orthorhombic MoRh<sub>2</sub> in Cmcm, No. 63, neutral Mo vacancy (V<sub>Mo</sub>), calculated in a cell of 36 atoms by DFT-r2SCAN -> mean outward shift of the defect site's first shell of neighbours -0.020 Å, largest shift of a host atom 0.108 Å
SiC in Amm2, neutral Si-on-C antisite (next to 1 C), 48-atom cell by DFT-HSE06 (remark: doubtful: a label or description may not fit the structure that was computed) -> mean outward shift of the defect site's first shell of neighbours 0.311 Å
orthorhombic YGeBi in Cmcm, No. 63, neutral Y vacancy (V<sub>Y</sub>), calculated in a cell of 30 atoms by DFT-r2SCAN -> mean outward shift of the defect site's first shell of neighbours -0.035 Å, largest shift of a host atom 0.236 Å
monoclinic RhPO<sub>5</sub> in C2/c, No. 15, neutral Rh vacancy (V<sub>Rh</sub>), calculated in a cell of 28 atoms by DFT-r2SCAN -> mean outward shift of the defect site's first shell of neighbours 0.105 Å, largest shift of a host atom 0.293 Å
trigonal Mg<sub>3</sub>AgZn<sub>8</sub> in P3m1, No. 156, neutral Zn vacancy (V<sub>Zn</sub>) (site 2 of 4), calculated in a cell of 36 atoms by DFT-r2SCAN (remark: doubtful: the result may have an error that comes from the set-up or the analysis) -> mean outward shift of the defect site's first shell of neighbours -0.112 Å
WRh7 in Fm-3m, neutral Rh-on-W antisite, 32-atom cell by DFT-r2SCAN -> mean outward shift of the defect site's first shell of neighbours 0.023 Å, largest shift of a host atom 0.023 Å
orthorhombic InSb<sub>3</sub>S<sub>6</sub> in Cmc2<sub>1</sub>, No. 36, neutral Sb-on-In antisite defect (Sb<sub>In</sub>), calculated in a cell of 40 atoms by rVV10 -> mean outward shift of the defect site's first shell of neighbours 0.056 Å, largest shift of a host atom 0.644 Å
Hf3CN2 in P-1, neutral Hf vacancy (site 1 of 4), 24-atom cell by DFT-r2SCAN -> mean outward shift of the defect site's first shell of neighbours 0.103 Å, largest shift of a host atom 0.127 Å
trigonal TiV<sub>3</sub>C<sub>2</sub>P<sub>2</sub> in P3m1, No. 156, neutral P vacancy (Vac<sub>P</sub>) (next to 3 Ti and 3 V), calculated in a cell of 32 atoms by DFT-r2SCAN -> mean outward shift of the defect site's first shell of neighbours 0.045 Å, largest shift of a host atom 0.079 Å
rhombohedral Mg<sub>5</sub>Y in R32, No. 155, neutral Y vacancy (V<sub>Y</sub>), calculated in a cell of 24 atoms by DFT-r2SCAN -> mean outward shift of the defect site's first shell of neighbours -0.061 Å, largest shift of a host atom 0.116 Å
cubic La<sub>4</sub>Si<sub>3</sub> in I-43d, No. 220, neutral La vacancy (V<sub>La</sub>), calculated in a cell of 28 atoms by DFT-r2SCAN -> mean outward shift of the defect site's first shell of neighbours -0.007 Å, largest shift of a host atom 0.471 Å
Y2HfN3 in I4/mmm, neutral N vacancy (next to 4 Hf and 2 Y), 30-atom cell by DFT-r2SCAN -> mean outward shift of the defect site's first shell of neighbours 0.088 Å, largest shift of a host atom 0.157 Å
In12SnBi3 in P4/mmm, neutral In vacancy (site 4 of 5), 32-atom cell by DFT-PBEsol -> mean outward shift of the defect site's first shell of neighbours -0.071 Å, largest shift of a host atom 0.372 Å
tetragonal BaRh<sub>2</sub>B<sub>2</sub> in I4/mmm, No. 139, neutral Rh vacancy (V<sub>Rh</sub>), calculated in a cell of 25 atoms by DFT-r2SCAN -> mean outward shift of the defect site's first shell of neighbours -0.152 Å, largest shift of a host atom 0.244 Å
rhombohedral Ba<sub>2</sub>PbB<sub>6</sub>O<sub>12</sub> in R-3, No. 148, neutral O vacancy (V<sub>O</sub>) (next to 1 B), calculated in a cell of 42 atoms by DFT-HSE06 -> mean outward shift of the defect site's first shell of neighbours -0.052 Å, largest shift of a host atom 0.316 Å
monoclinic Ca<sub>3</sub>Pt<sub>2</sub>Ga<sub>9</sub> in C2/m, No. 12, neutral Ga vacancy (V<sub>Ga</sub>) (5-fold site), calculated in a cell of 28 atoms by DFT-r2SCAN -> mean outward shift of the defect site's first shell of neighbours -0.027 Å, largest shift of a host atom 0.388 Å